First-principles data

| crystal | space group | functional | cell volume per atom [Å³/atom] |
|---|---|---|---|
| LiAlGe2Si5As2 | P3m1, No. 156 | r²SCAN | 21 |
| WReB4 | Pmma, No. 51 | r²SCAN | 9 |
| CaAg2GeTe4 | I-42m, No. 121 | r²SCAN | 34 |
| Ir2S3 | Pbcn, No. 60 | r²SCAN | 16 |